Simulation summary

Sn4CdSe2Te3 (R3m) by MACE-MPA-0 (machine-learned potential) -> formation energy -0.4 eV per atom
ZnCu2Al2Te6 (zinc copper aluminum telluride) (P1) by PET-OMat-S (machine-learned potential) -> formation energy -0.3 eV per atom